Computed values

compound & symmetry & theory & remark & formation energy per atom [eV per atom] \\
\hline
trigonal HfNbMo$_2$N$_4$ & P3m1, No. 156 & vdW-DF3-opt1 & doubtful: it includes the strain energy of another functional's geometry & -1.02 \\